r2SCAN+rVV10 with HSE06 band edges predicts that a Te2SO7(010)/BaTe2(100) stack has a valence band discontinuity ΔEv (positive if higher in Te2SO7) of -2.32 eV and a conduction band discontinuity ΔEc (positive if higher in Te2SO7) of 1.43 eV.

r2SCAN+rVV10 with HSE06 band edges predicts that a rhombohedral Ga2O3(01-12)/BaSb2O6(10-11) stack has a valence band discontinuity ΔEv (positive if higher in Ga2O3) of 0.32 eV and a conduction band discontinuity ΔEc (positive if higher in Ga2O3) of 0.09 eV.

r2SCAN+rVV10 with HSE06 band edges predicts that R-3c Ga2O3(0001) on Cmcm Ca3VN3(010) has a valence band discontinuity ΔEv (positive if higher in Ga2O3) of -3.29 eV and a conduction band discontinuity ΔEc (positive if higher in Ga2O3) of -0.56 eV.

r2SCAN+rVV10 with HSE06 band edges predicts that a BaS(100)/hexagonal MoTe2(0001) stack has a valence band discontinuity ΔEv (positive if higher in BaS) of -0.02 eV and a conduction band discontinuity ΔEc (positive if higher in BaS) of 1.83 eV.

r2SCAN+rVV10 with HSE06 band edges predicts that a Ba2ZnBi2(110)/PdSe(110) stack has a valence band discontinuity ΔEv (positive if higher in Ba2ZnBi2) of 0.86 eV and a conduction band discontinuity ΔEc (positive if higher in Ba2ZnBi2) of -0.02 eV.

r2SCAN+rVV10 with HSE06 band edges predicts that a PbSe(100)/NiBr2(0001) stack has a valence band discontinuity ΔEv (positive if higher in PbSe) of 2.35 eV.

r2SCAN+rVV10 with HSE06 band edges gives I-42d ZnSnP2(110) on P-4m2 AlInP2(112) [zincblende (110)], fit 2 (remark: not checked against measurements) a valence band discontinuity ΔEv (positive if higher in ZnSnP2) of 0.32 eV and a conduction band discontinuity ΔEc (positive if higher in ZnSnP2) of -0.14 eV.

r2SCAN+rVV10 with HSE06 band edges gives an AgInS2(110)/AlInAs2(112) [zincblende (110)] stack, coincidence cell 2 (remark: not checked against measurements) a valence band discontinuity ΔEv (positive if higher in AgInS2) of -0.81 eV and a conduction band discontinuity ΔEc (positive if higher in AgInS2) of -0.75 eV.

r2SCAN+rVV10 with HSE06 band edges gives P42/nmc Zn3P2(101) on R-3m GaGeTe(0001) a valence band discontinuity ΔEv (positive if higher in Zn3P2) of 0.52 eV and a conduction band discontinuity ΔEc (positive if higher in Zn3P2) of 0.89 eV.

r2SCAN+rVV10 with HSE06 band edges gives a polar orthorhombic ZrO2(100)/GaF3(01-12) stack a valence band discontinuity ΔEv (positive if higher in ZrO2) of 3.06 eV and a conduction band discontinuity ΔEc (positive if higher in ZrO2) of 0.80 eV.

r2SCAN+rVV10 with HSE06 band edges gives a MgGeAs2(001)/AlInAs2(001) [zincblende (100)] stack (remark: not checked against measurements) a valence band discontinuity ΔEv (positive if higher in MgGeAs2) of 0.04 eV and a conduction band discontinuity ΔEc (positive if higher in MgGeAs2) of 0.15 eV.

r2SCAN+rVV10 with HSE06 band edges predicts that I-42d CdSiAs2(110) on F-43m AlAs(110) (remark: not checked against measurements) has a valence band discontinuity ΔEv (positive if higher in CdSiAs2) of 0.39 eV and a conduction band discontinuity ΔEc (positive if higher in CdSiAs2) of -0.14 eV.